Co2Ta5NbS12 [P321, No. 150] | DFT-PBE (remark: doubtful: it includes the strain energy of another functional's geometry) | ΔE_mix vs. P6322 CoTa3S6 and P6322 CoNb3S6: -1.421 meV per atom